Relaxed structures from a DFT study of these cases:
- an O vacancy with added F near the interface of amorphous ZrO2 on amorphous Al2O3
- an O vacancy near the interface of amorphous ZrO2 on amorphous Al2O3

They can include metastable forms and reference structures, such as a clean host or a free molecule. Learned potentials proposed many of the starting structures, and made any amorphous part.

A periodic cell (Al52FO158Zr40, net moment 1 μB), relaxed in r2SCAN:
251
Lattice="11 0 0 0 11 0 0 0 23.5601" pbc="T T T"
Al 3.219 7.11 0.14
O 0.67 4.497 0.155
Zr 10.97 6.539 0.193
Zr 4.605 2.195 0.366
Zr 1.081 9.451 0.415
O 7.036 7.25 0.503
O 2.282 0.135 0.591
O 9.581 3.114 0.564
O 3.673 5.395 0.574
Zr 8.131 1.772 0.853
Zr 4.452 9.993 1.033
O 10.051 8.28 1.066
Zr 7.994 8.913 1.077
O 1.612 7.52 1.311
O 4.346 7.749 1.444
O 8.597 10.913 1.425
O 7.401 4.979 1.581
O 0.82 1.923 1.667
O 6.283 9.833 1.755
Zr 5.317 5.77 1.886
O 4.359 1.025 1.954
O 4.975 3.639 1.979
O 10.176 5.846 2.12
Zr 10.989 3.783 2.175
O 0.723 9.803 2.411
O 6.96 1.594 2.604
O 3.294 9.848 2.71
Zr 2.07 0.586 2.767
O 1.609 4.318 3.075
Zr 10.61 8.045 3.067
O 8.464 8.916 3.125
Zr 2.952 7.915 3.279
Zr 8.267 5.324 3.386
O 3.92 6.124 3.391
O 6.624 6.682 3.379
Zr 7.415 10.764 3.504
Zr 5.187 2.372 3.56
O 9.478 3.593 3.582
O 1.214 7.059 3.949
O 3.307 1.574 4.094
O 9.095 0.737 4.167
O 6.924 3.901 4.21
O 9.366 6.938 4.398
O 0.988 0.746 4.474
O 6.019 9.521 4.452
Zr 2.662 4.967 4.618
O 4.401 3.878 4.706
Zr 7.438 7.922 4.874
Zr 8.345 2.485 5.019
O 10.866 8.959 4.972
O 6.513 1.385 5.127
O 3.41 8.373 5.181
Zr 10.408 10.842 5.51
O 1.806 3.376 5.646
O 8.419 9.719 5.608
O 7.5 5.957 5.709
Zr 2.367 1.401 5.979
Zr 5.811 4.732 5.998
Zr 10.912 7.135 6.05
O 1.605 5.9 6.172
Zr 4.772 9.439 6.156
O 4.179 0.41 6.271
O 10.03 1.951 6.274
O 10.191 5.168 6.292
O 4.162 5.902 6.448
O 7.7 3.442 6.712
O 6.507 8.3 6.67
O 1.33 10.854 6.77
O 4.857 3.235 7.208
Zr 0.739 4.118 7.217
O 1.097 8.078 7.448
Zr 5.769 1.407 7.465
Zr 8.484 5.241 7.53
O 9.356 7.339 7.621
Zr 7.826 9.691 7.564
O 9.945 10.447 7.558
O 7.798 0.801 7.666
Zr 2.882 6.9 7.686
O 1.571 2.319 7.922
O 5.833 10.35 7.93
O 6.422 5.27 7.995
O 3.759 8.744 7.98
Zr 9.572 1.606 8.255
O 10.01 3.732 8.417
Zr 0.771 9.874 8.444
O 1.545 5.448 8.55
O 3.966 0.993 8.845
Zr 5.105 4.179 9.059
O 6.166 2.385 9.268
O 4.105 6.047 9.423
O 0.015 0.729 9.525
O 8.435 9.31 9.479
Zr 4.324 10.066 9.549
O 8.622 5.595 9.556
Zr 2.271 1.781 9.787
O 3.218 3.644 9.808
O 2.204 10.426 9.841
Zr 9.503 7.457 9.876
O 0.087 8.723 10.039
O 8.954 2.18 10.122
O 5.816 8.518 10.142
O 2.312 7.428 10.265
Zr 2.124 5.356 10.5
O 0.83 3.718 10.63
Zr 9.637 4.063 10.598
O 5.846 10.967 10.683
O 5.615 4.035 11.104
O 10.706 6.08 11.065
Zr 4.51 7.28 11.051
Zr 5.693 1.89 11.235
Zr 7.317 9.637 11.155
Zr 10.193 0.871 11.471
O 3.76 1.573 11.473
O 3.705 9.124 11.467
O 8.499 7.847 11.558
Zr 1.584 8.973 11.553
O 1.32 1.453 11.758
O 8.206 0.395 11.929
O 8.282 4.469 12.118
O 3.278 5.948 12.195
O 6.214 6.593 12.159
O 10.197 2.752 12.266
Al 6.569 4.868 12.255
O 10.95 10.113 12.29
Al 0.903 3.186 12.359
Al 10.82 6.299 12.843
Al 2.773 1.251 12.933
O 1.17 7.478 13.017
O 6.439 2.089 13.083
Al 7.61 7.347 13.08
O 7.052 9.098 13.123
O 0.722 4.804 13.194
O 2.109 10.493 13.403
Al 8.106 1.366 13.538
O 2.229 2.91 13.545
O 9.162 6.331 13.662
O 9.848 0.778 13.844
Al 2.778 6.623 13.797
O 4.209 0.678 13.947
O 6.702 4.751 14.012
Al 0.322 10.686 14.049
Al 8.464 4.577 14.109
O 3.546 8.233 14.161
Al 3.537 10.025 14.425
O 8.672 2.851 14.465
O 4.423 5.964 14.616
O 7.135 0.417 14.722
Al 5.624 1.464 14.685
Al 1.56 4.073 14.838
Al 6.964 9.662 14.784
O 6.82 7.375 14.886
O 0.88 1.173 15.105
Al 10.243 2.128 15.098
Al 5.47 4.754 15.244
O 1.995 5.818 15.242
Al 4.943 7.601 15.161
O 5.209 3.041 15.442
O 5.265 9.525 15.35
O 10.822 9.652 15.386
O 10.854 3.842 15.479
O 8.266 9.173 15.866
O 8.443 5.24 15.959
Al 8.229 7.311 16.086
O 3.061 10.649 16.065
Al 2.214 1.279 16.243
O 2.397 3.153 16.172
O 10.004 7.09 16.376
O 9.63 1.241 16.515
O 5.362 0.964 16.636
Al 10.242 5.193 16.591
Al 9.31 10.449 16.566
Al 0.053 8.481 16.669
O 4.394 7.441 16.833
Al 4.657 10.405 16.882
Al 2.232 6.234 16.978
O 5.861 4.912 17.054
Al 5.494 2.621 17.183
O 1.615 7.911 17.346
O 7.249 2.884 17.513
Al 7.654 4.692 17.505
O 0.702 5.504 17.528
O 7.37 7.162 17.666
O 7.987 0.014 17.835
Al 8.499 1.688 17.764
O 10.361 9.724 17.821
O 2.472 1.498 17.941
Al 2.533 3.356 17.954
Al 5.653 7.72 17.992
O 9.559 4.392 18.104
O 3.18 5.209 18.07
O 5.6 9.492 18.088
O 4.391 3.174 18.514
F 2.635 10.009 18.515
Al 4.89 5.041 18.622
Al 1.965 8.494 18.968
Al 6.941 10.261 19.003
O 1.142 3.547 19.101
Al 0.126 5.044 19.197
O 9.119 2.086 19.34
O 7.572 5.103 19.258
O 5.345 6.661 19.344
Al 10.686 10.399 19.441
O 4.52 0.475 19.489
Al 2.695 0.593 19.521
Al 7.944 6.929 19.473
O 0.821 0.672 19.739
O 9.671 6.794 19.677
O 7.632 8.802 19.695
Al 8.792 3.858 19.788
O 0.569 8.948 19.901
O 1.083 6.273 20.139
O 3.033 7.862 20.151
O 6.821 0.407 20.39
Al 0.898 2.348 20.399
O 5.256 4.484 20.401
O 2.647 2.077 20.541
Al 3.92 3.244 20.586
O 9.445 10.78 20.593
O 10.268 4.215 20.734
Al 10.893 7.511 20.651
Al 8.306 1.307 20.771
Al 2.631 6.288 21.035
O 3.337 10.507 20.983
O 7.836 3.077 21.094
Al 5.12 0.306 21.241
Al 5.658 6.091 21.185
O 7.219 6.953 21.217
O 2.919 4.537 21.373
Al 7.162 8.703 21.403
Al 3.864 8.802 21.441
O 5.544 9.365 21.484
O 5.008 2.285 21.613
Al 6.359 3.442 21.877
O 4.264 6.944 21.966
O 0.361 2.392 22.124
O 10.96 8.035 22.333
Al 9.489 10.602 22.344
O 8.534 1.054 22.53
Al 10.282 3.835 22.575
O 6.3 5.053 22.597
O 8.294 9.319 22.601
O 1.88 6.354 22.676
O 9.349 5.482 22.933
O 4.987 0.299 23.104
Al 2.431 4.525 23.141
O 3.051 8.879 23.103
O 0.035 10.92 23.08
O 2.708 2.755 23.45
Al 1.223 1.509 23.489
O 6.564 2.655 23.512
Al 7.678 5.71 23.504

A periodic cell (Al52FO158Zr40, charge -1), relaxed in r2SCAN:
251
Lattice="11 0 0 0 11 0 0 0 23.5601" pbc="T T T"
O 0.689 4.503 0.134
Al 3.248 7.129 0.075
Zr 10.997 6.545 0.181
Zr 4.612 2.264 0.404
Zr 1.097 9.461 0.391
O 9.604 3.094 0.512
O 3.69 5.406 0.544
O 7.066 7.275 0.494
O 2.297 0.146 0.572
Zr 8.125 1.787 0.822
Zr 4.475 9.982 1.014
O 10.085 8.286 1.077
Zr 8.031 8.927 1.089
O 1.657 7.537 1.269
O 4.365 7.766 1.395
O 8.592 10.935 1.435
O 7.426 5 1.577
O 0.845 1.933 1.658
O 6.296 9.832 1.763
Zr 5.334 5.789 1.855
O 4.328 1.083 1.976
O 4.994 3.677 1.992
O 10.213 5.855 2.123
Zr 10.997 3.793 2.152
O 0.775 9.789 2.408
O 6.95 1.615 2.577
O 3.341 9.866 2.69
Zr 2.096 0.595 2.759
O 1.61 4.312 3.071
Zr 10.636 8.034 3.073
O 8.485 8.934 3.133
Zr 2.963 7.926 3.232
Zr 8.269 5.329 3.389
O 3.929 6.139 3.361
O 6.638 6.697 3.367
Zr 7.404 10.79 3.477
Zr 5.186 2.389 3.579
O 9.478 3.584 3.555
O 1.25 7.039 3.912
O 3.31 1.589 4.115
O 9.086 0.724 4.185
O 6.932 3.911 4.217
O 9.377 6.94 4.397
O 0.995 0.739 4.467
O 6.043 9.545 4.46
Zr 2.652 5.001 4.606
O 4.398 3.911 4.699
Zr 7.449 7.937 4.873
Zr 8.354 2.489 5.016
O 10.901 8.948 4.972
O 6.511 1.395 5.099
O 3.422 8.402 5.132
Zr 10.418 10.829 5.518
O 1.816 3.395 5.638
O 8.463 9.673 5.639
O 7.5 5.967 5.71
Zr 2.357 1.406 5.982
Zr 5.802 4.752 6.004
Zr 10.892 7.136 6.075
O 1.596 5.916 6.177
Zr 4.766 9.437 6.151
O 4.174 0.408 6.274
O 10.041 1.954 6.267
O 10.186 5.156 6.274
O 4.154 5.923 6.454
O 7.711 3.438 6.711
O 6.502 8.304 6.665
O 1.32 10.852 6.772
O 4.862 3.236 7.203
Zr 0.737 4.119 7.211
Zr 5.752 1.403 7.481
Zr 8.486 5.231 7.53
O 1.095 8.084 7.458
O 7.79 0.805 7.646
O 9.377 7.312 7.625
Zr 7.819 9.695 7.573
O 9.941 10.455 7.574
Zr 2.866 6.899 7.715
O 1.574 2.322 7.906
O 5.829 10.347 7.94
O 6.418 5.265 7.992
O 3.752 8.744 7.968
Zr 9.569 1.614 8.248
O 10.01 3.738 8.414
Zr 0.768 9.873 8.458
O 1.524 5.445 8.554
O 3.961 0.985 8.844
Zr 5.101 4.176 9.068
O 6.157 2.377 9.278
O 4.106 6.041 9.431
O 0.033 0.747 9.511
O 8.413 9.271 9.474
O 8.601 5.589 9.555
Zr 4.317 10.051 9.555
Zr 2.257 1.78 9.789
O 3.203 3.649 9.774
O 2.203 10.422 9.842
Zr 9.492 7.44 9.895
O 0.073 8.721 10.046
O 8.945 2.179 10.101
O 5.804 8.5 10.142
O 2.297 7.415 10.24
Zr 2.113 5.344 10.506
O 0.828 3.705 10.632
Zr 9.603 4.056 10.616
O 5.825 10.949 10.704
O 5.57 4.024 11.11
O 10.681 6.06 11.075
Zr 4.515 7.26 11.069
Zr 5.671 1.878 11.244
Zr 7.304 9.619 11.17
O 3.729 1.603 11.447
Zr 10.216 0.85 11.461
O 3.693 9.102 11.46
O 8.49 7.825 11.574
Zr 1.582 8.947 11.572
O 1.318 1.441 11.759
O 8.227 0.373 11.866
O 8.235 4.45 12.129
O 10.178 2.747 12.24
O 3.251 5.952 12.2
O 6.191 6.54 12.177
Al 6.514 4.802 12.316
O 10.981 10.107 12.293
Al 0.892 3.165 12.363
Al 2.797 1.241 12.941
Al 10.79 6.278 12.856
O 6.471 2.162 13.047
O 1.138 7.465 13.002
Al 7.579 7.31 13.096
O 6.994 9.044 13.102
O 0.708 4.787 13.186
Al 8.142 1.383 13.46
O 2.129 10.523 13.462
O 2.207 2.891 13.56
O 9.133 6.294 13.675
O 9.883 0.805 13.786
Al 2.773 6.628 13.817
O 4.294 0.67 13.855
O 6.63 4.687 14.075
Al 0.337 10.702 14.065
Al 8.406 4.569 14.166
O 3.516 8.24 14.171
O 7.196 0.356 14.505
O 8.655 2.842 14.451
Al 3.605 10.063 14.484
O 4.382 5.935 14.644
Al 5.691 1.472 14.677
Al 1.514 4.104 14.83
Al 6.918 9.658 14.765
O 6.806 7.34 14.891
O 0.827 1.192 15.144
Al 10.209 2.131 15.104
O 1.926 5.858 15.234
Al 4.91 7.59 15.186
Al 5.378 4.672 15.33
O 5.242 9.477 15.368
O 10.794 9.648 15.368
O 10.81 3.853 15.471
O 5.104 2.963 15.603
O 8.228 9.175 15.857
O 8.405 5.2 15.996
Al 8.179 7.321 16.117
O 3.148 10.836 16.07
Al 2.172 1.374 16.238
O 2.352 3.246 16.171
O 5.735 0.817 16.356
O 9.957 7.082 16.393
O 9.518 1.244 16.485
Al 10.199 5.174 16.621
Al 9.259 10.448 16.57
Al 0.006 8.484 16.663
O 4.318 7.418 16.848
Al 2.198 6.269 16.969
Al 4.708 10.584 17.04
O 5.851 5.053 17.057
O 1.565 7.927 17.342
Al 5.327 2.189 17.419
Al 7.56 4.616 17.507
O 0.678 5.482 17.542
O 7.088 2.833 17.64
O 7.351 7.238 17.703
Al 8.401 1.671 17.764
O 10.348 9.746 17.808
O 2.248 1.615 17.935
O 7.986 10.971 17.885
Al 2.445 3.456 17.963
Al 5.601 7.686 17.985
O 9.547 4.333 18.109
O 3.132 5.282 18.09
O 5.586 9.436 18.147
O 4.573 0.783 18.437
F 2.649 10.015 18.458
O 4.297 3.279 18.563
Al 4.86 5.053 18.582
Al 1.961 8.522 18.951
Al 6.935 10.191 19.017
O 1.141 3.589 19.218
Al 0.092 5.06 19.239
O 7.58 5.117 19.237
Al 2.94 0.619 19.337
O 9.077 2.062 19.323
O 5.31 6.647 19.37
Al 10.704 10.425 19.426
Al 7.952 6.926 19.466
O 9.687 6.8 19.66
O 0.911 0.596 19.787
Al 8.775 3.841 19.772
O 7.639 8.789 19.791
O 0.557 8.954 19.88
O 1.095 6.297 20.136
O 3.031 7.93 20.158
O 6.721 0.39 20.358
Al 1.037 2.25 20.38
O 5.343 4.46 20.432
O 2.782 2.009 20.478
Al 3.977 3.252 20.525
Al 10.904 7.526 20.643
O 9.436 10.799 20.572
Al 8.257 1.291 20.741
O 3.743 10.577 20.729
O 10.19 4.291 20.753
Al 2.658 6.314 20.996
O 7.827 3.059 21.09
Al 5.665 6.081 21.184
O 7.252 6.895 21.239
O 2.968 4.544 21.33
Al 5.233 0.3 21.42
Al 3.934 8.877 21.395
Al 7.209 8.634 21.497
O 5.05 2.245 21.573
Al 6.349 3.472 21.848
O 5.632 9.328 21.769
O 4.273 6.955 21.939
O 0.42 2.411 22.077
O 10.995 8.053 22.331
Al 9.508 10.617 22.317
O 8.464 1.011 22.509
Al 10.305 3.846 22.534
O 6.282 5.064 22.642
O 1.9 6.35 22.643
O 8.391 9.286 22.622
O 9.369 5.507 22.959
O 3.059 8.92 23.041
Al 2.45 4.542 23.093
O 0.034 10.952 23.084
O 5.047 0.367 23.2
O 2.725 2.775 23.426
Al 1.238 1.526 23.476
O 6.566 2.69 23.503
Al 7.691 5.729 23.489

A periodic cell (Al52FO158Zr40, charge -1), relaxed in r2SCAN:
251
Lattice="11 0 0 0 11 0 0 0 23.5601" pbc="T T T"
O 0.737 4.547 0.134
Zr 0.051 6.601 0.104
Al 3.305 7.154 0.088
Zr 4.686 2.27 0.423
O 7.175 7.348 0.403
Zr 1.16 9.495 0.387
O 9.643 3.117 0.506
O 2.353 0.175 0.588
O 3.74 5.427 0.554
Zr 8.199 1.766 0.768
O 10.174 8.325 1.024
Zr 8.127 8.98 1.041
Zr 4.54 9.987 1.052
O 1.715 7.56 1.246
O 4.422 7.773 1.418
O 8.677 10.953 1.436
O 7.455 5.062 1.565
O 0.889 1.966 1.672
O 6.373 9.838 1.758
Zr 5.353 5.782 1.887
O 4.372 1.089 1.996
O 5.04 3.68 1.994
Zr 0.036 3.844 2.147
O 10.248 5.904 2.097
O 0.821 9.804 2.406
O 6.995 1.618 2.522
O 3.383 9.877 2.708
Zr 2.132 0.611 2.776
O 1.634 4.329 3.103
Zr 10.661 8.04 3.054
O 8.542 8.933 3.104
Zr 2.989 7.934 3.239
Zr 8.298 5.353 3.379
O 3.949 6.139 3.38
O 6.657 6.718 3.365
Zr 7.449 10.807 3.466
Zr 5.232 2.377 3.586
O 9.517 3.624 3.554
O 1.272 7.063 3.904
O 3.342 1.59 4.137
O 9.134 0.751 4.165
O 6.963 3.927 4.199
O 9.396 6.945 4.394
O 6.063 9.555 4.448
O 1.024 0.748 4.483
Zr 2.688 5.004 4.642
O 4.432 3.904 4.699
Zr 7.464 7.957 4.861
O 6.563 1.387 5.033
Zr 8.386 2.51 5.001
O 10.906 8.956 4.971
O 3.444 8.398 5.142
Zr 10.433 10.839 5.515
O 8.464 9.712 5.621
O 1.852 3.398 5.679
O 7.495 5.992 5.718
Zr 2.374 1.406 6.005
Zr 5.825 4.74 6.009
Zr 10.888 7.15 6.081
O 1.588 5.926 6.176
Zr 4.785 9.446 6.152
O 4.191 0.416 6.293
O 10.038 1.966 6.279
O 10.181 5.169 6.292
O 4.143 5.898 6.454
O 7.701 3.464 6.69
O 6.517 8.324 6.659
O 1.319 10.858 6.792
O 4.86 3.229 7.216
Zr 0.727 4.121 7.223
Zr 8.476 5.249 7.536
O 1.091 8.089 7.465
Zr 5.734 1.401 7.555
O 9.36 7.338 7.633
Zr 7.821 9.717 7.572
O 9.931 10.466 7.571
O 7.78 0.827 7.675
Zr 2.862 6.898 7.71
O 1.52 2.316 7.941
O 6.406 5.263 8.002
O 3.747 8.739 7.966
O 5.823 10.341 7.961
Zr 9.576 1.619 8.267
O 9.986 3.747 8.429
Zr 0.736 9.875 8.473
O 1.517 5.445 8.559
O 3.926 0.989 8.87
Zr 5.075 4.182 9.077
O 6.124 2.381 9.319
O 4.077 6.043 9.441
O 8.375 9.308 9.492
O 10.987 0.732 9.553
O 8.577 5.604 9.561
Zr 4.271 10.048 9.565
Zr 2.198 1.772 9.831
O 3.185 3.633 9.794
Zr 9.443 7.462 9.913
O 2.163 10.427 9.855
O 0.044 8.703 10.042
O 8.936 2.183 10.126
O 5.755 8.509 10.163
O 2.276 7.411 10.287
Zr 2.095 5.336 10.517
O 0.806 3.697 10.642
Zr 9.588 4.072 10.624
O 5.753 10.962 10.71
O 5.538 4.025 11.129
O 10.632 6.072 11.083
Zr 4.449 7.28 11.093
Zr 7.238 9.641 11.18
Zr 5.576 1.88 11.292
Zr 10.105 0.885 11.512
O 3.644 1.574 11.508
O 3.646 9.117 11.481
O 8.432 7.864 11.59
Zr 1.52 8.96 11.602
O 1.233 1.443 11.806
O 8.082 0.422 11.914
O 8.204 4.456 12.11
O 3.232 5.916 12.215
O 6.151 6.576 12.18
O 10.15 2.778 12.29
Al 6.495 4.851 12.282
O 10.864 10.094 12.275
Al 0.864 3.191 12.388
Al 10.751 6.282 12.866
Al 2.672 1.222 13.003
O 1.099 7.459 13.029
O 6.3 2.067 13.129
Al 7.526 7.352 13.109
O 6.926 9.096 13.136
O 0.679 4.808 13.189
O 2.026 10.423 13.373
Al 7.964 1.33 13.561
O 2.198 2.923 13.569
O 9.078 6.314 13.659
O 9.73 0.736 13.781
Al 2.717 6.553 13.831
O 4.129 0.61 13.933
O 6.623 4.705 14.03
Al 0.239 10.659 14.048
Al 8.394 4.56 14.127
O 3.461 8.172 14.176
O 8.571 2.824 14.423
Al 3.441 9.982 14.458
O 7.002 0.387 14.746
O 4.356 5.921 14.679
Al 5.477 1.389 14.762
Al 6.813 9.634 14.827
Al 1.491 3.99 14.905
O 6.738 7.345 14.898
O 0.785 1.178 15.006
Al 10.15 2.1 15.018
Al 4.856 7.577 15.214
Al 5.417 4.707 15.292
O 1.939 5.739 15.271
O 10.742 3.827 15.427
O 5.123 9.476 15.413
O 10.764 9.627 15.405
O 5.115 2.988 15.534
O 8.194 9.138 15.797
O 8.388 5.213 15.95
O 2.86 10.626 16.006
Al 8.187 7.293 16.074
O 2.155 3.041 16.288
O 9.977 7.024 16.319
O 9.472 1.19 16.373
Al 1.869 1.095 16.485
Al 9.263 10.372 16.534
Al 10.21 5.161 16.587
O 5.221 0.833 16.722
Al 0.002 8.419 16.691
O 4.356 7.436 16.908
Al 2.193 6.193 17.002
O 5.869 4.973 17.052
Al 4.332 10.318 17.076
Al 5.418 2.475 17.239
O 1.618 7.89 17.309
O 7.168 2.842 17.488
Al 7.628 4.634 17.484
F 0.574 0.371 17.553
O 0.672 5.459 17.551
Al 8.441 1.658 17.68
O 7.379 7.214 17.688
O 10.101 9.469 17.833
O 7.965 10.986 17.801
O 2.749 1.498 18.031
Al 2.565 3.316 17.993
O 3.197 5.15 18.047
Al 5.656 7.725 18.028
O 9.534 4.328 18.059
O 5.618 9.488 18.162
O 3.107 10.057 18.442
O 4.479 3.19 18.6
Al 4.926 5.037 18.614
Al 2.213 8.646 18.819
Al 7.016 10.174 18.976
O 9.086 2.075 19.242
O 1.189 3.504 19.171
Al 0.166 5.029 19.239
O 7.607 5.112 19.223
Al 10.823 10.487 19.178
O 5.335 6.642 19.374
Al 8.039 6.929 19.447
Al 2.772 0.481 19.541
O 9.773 6.806 19.633
Al 8.816 3.837 19.737
O 0.724 9.019 19.694
O 7.68 8.776 19.772
O 0.988 0.588 19.968
O 1.162 6.251 20.134
O 3.072 7.94 20.177
O 6.732 0.422 20.272
O 9.53 10.82 20.416
O 2.838 2.018 20.544
Al 1.093 2.288 20.457
O 5.377 4.468 20.451
Al 0.047 7.608 20.499
Al 4.039 3.244 20.592
Al 8.31 1.283 20.665
O 10.25 4.247 20.718
O 3.831 10.631 20.811
Al 2.711 6.333 20.998
O 7.874 3.049 21.052
Al 5.725 6.091 21.188
O 7.321 6.884 21.208
O 3.015 4.552 21.344
Al 4.011 8.875 21.405
Al 5.348 0.286 21.478
Al 7.293 8.617 21.494
O 5.128 2.241 21.606
O 5.721 9.345 21.753
Al 6.427 3.479 21.857
O 4.346 6.975 21.953
O 0.478 2.457 22.127
O 0.086 8.094 22.224
Al 9.639 10.616 22.163
O 8.552 0.989 22.43
Al 10.347 3.876 22.538
O 6.35 5.076 22.632
O 1.967 6.376 22.642
O 8.5 9.319 22.556
O 9.423 5.519 22.928
O 0.11 10.97 23.041
Al 2.502 4.563 23.109
O 3.145 8.948 23.055
O 5.169 0.37 23.249
O 2.796 2.798 23.449
Al 1.3 1.555 23.501
O 6.64 2.711 23.503
Al 7.747 5.765 23.475
